First-principles data

| Compound | Symmetry | System | Theory | Remark | γ_surf [J/m2] | observed |
|---|---|---|---|---|---|---|
| Al₅PAs₄ (112̄0) surface | R3m, rhombohedral | 6.0 Å film | PET-OMat-S (machine-learned potential) | - | 0.8 | - |
| WPt (101) surface | P4/mmm, tetragonal | 11.4 Å film | DFT-PBE | - | 2.2 | - |
| Al (101̄1) surface | R3̄m, rhombohedral | 5.8 Å film | WC | doubtful: it includes the strain energy of another functional's geometry | 0.8 | Al (Fm-3m): mean surface energy 1.1 J/m² (300 K, approximate) |
| Pb₃Sn₂S₂Se₃ (112̄0) surface | R3̄m, rhombohedral | 4.3 Å film | DFT-PBEsol | doubtful: it includes the strain energy of another functional's geometry | 0.3 | - |
| rock-salt NbC (001) surface | - | 4.4 Å film | DFT (LDA) | doubtful: it includes the strain energy of another functional's geometry | 2.0 | NbC (Fm-3m): mean surface energy 2.35 J/m² |
| α-cristobalite GeO₂ (001) surface | - | 9.0 Å film | DFT-PBE | doubtful: it includes the strain energy of another functional's geometry | 1.5 | - |
| SnF2 | P41212 | (001) surface, 10.6 Å film | DFT-r2SCAN | doubtful: it includes the strain energy of another functional's geometry | 0.2 | - |
| PtPdSi (010) surface | C2/m, monoclinic | 5.9 Å film | DFT-PBEsol | - | 1.6 | - |
| zircon-type ZrSiO₄ (110) surface | - | 7.0 Å film | DFT (LDA) | - | 1.5 | - |
| BiP (112̄0) surface | R3m, rhombohedral | 8.1 Å film | PET-OMAD-S (machine-learned potential) | - | 0.4 | - |
| CoCuSi₂ (010) surface | Pmn2₁, orthorhombic | 10.4 Å film | rSCAN | doubtful: it includes the strain energy of another functional's geometry | 1.9 | - |
| BaCO3 | Pnma | (001) surface, 13.3 Å film | DFT (LDA) | - | 0.6 | - |
| L11 PtCu (112̄0) surface | R3̄m, rhombohedral | 6.8 Å film | DFT-PBEsol | - | 2.2 | - |
| marcasite-type RuSb2 | Pnnm | (010) surface, 16.7 Å film | DFT (LDA) | doubtful: it includes the strain energy of another functional's geometry | 1.5 | - |
| YTiGe | P4/nmm | (100) surface, 10.0 Å film | MACE-MPA-0 (machine-learned potential) | - | 1.5 | - |
| Ruddlesden-Popper Ba₂SnO₄ (001) surface | I4/mmm, tetragonal | 6.6 Å film | RPBE | doubtful: it includes the strain energy of another functional's geometry | 0.4 | - |
| TiSi₃C₄ (112̄0) surface | P3m1, trigonal | 6.3 Å film | DFT-PBEsol | - | 2.4 | - |
| MgZn₃O₄ (112̄0) surface | P3m1, trigonal | 6.6 Å film | DFT-PBE | - | 1.0 | - |
| Pb₂ZrTiO₆ (010) surface | Amm2, orthorhombic | 12.0 Å film | MACE-MPA-0 (machine-learned potential) | - | 0.6 | - |
| Nb | Im-3m | (111) surface, 4.7 Å film | DFT-r2SCAN | doubtful: it includes the strain energy of another functional's geometry | 2.5 | Nb (Im-3m): mean surface energy 2.1 J/m² (high temperature, near melting point) |
| Cs5ClBr4 | I4/m | (100) surface, 22.6 Å film | PET-OMAD-S (machine-learned potential) | - | 0.1 | - |
| Mg₂Pb (110) surface | Fm3̄m, cubic | 19.6 Å film | DFT-PBE | - | 0.5 | - |
| ZnHgTe₂ (112̄0) surface | R3m, rhombohedral | 9.0 Å film | r²SCAN+rVV10 | - | 0.3 | - |
| IrO2 | P42/mnm | (001) surface, 4.7 Å film | DFT-PBEsol | - | 2.9 | - |
| MoP₂ (100) surface | C2/m, monoclinic | 11.2 Å film | SevenNet-l3i5 (machine-learned potential) | - | 1.4 | - |
| HfZrN₂ (110) surface | P4/mmm, tetragonal | 6.8 Å film | DFT-PBE | - | 1.4 | - |
| ZrSi₂ (001) surface | Cmcm, orthorhombic | 7.4 Å film | DFT (LDA) | doubtful: it includes the strain energy of another functional's geometry | 1.8 | - |
| FeSb2 | Pnnm | (001) surface, 5.0 Å film | PET-OMat-S (machine-learned potential) | - | 0.8 | - |
| In | I-43d | (001) surface, 3.9 Å film | DFT (LDA) | doubtful: it includes the strain energy of another functional's geometry | 0.6 | In (I4/mmm): mean surface energy 0.63 J/m² (generally measured just below the melting point) |
| Pt₂Si₃ (0001) surface | P6₃/mmc, hexagonal | 12.0 Å film | rSCAN | doubtful: it includes the strain energy of another functional's geometry | 1.2 | - |
| ferroelectric LiTaO3 | R3c | (11-20) surface, 7.8 Å film | WC | doubtful: it includes the strain energy of another functional's geometry | 1.5 | - |
| SnGeSe₂ (110) surface | Cmc2₁, orthorhombic | 12.5 Å film | PET-OMat-S (machine-learned potential) | - | 0.2 | - |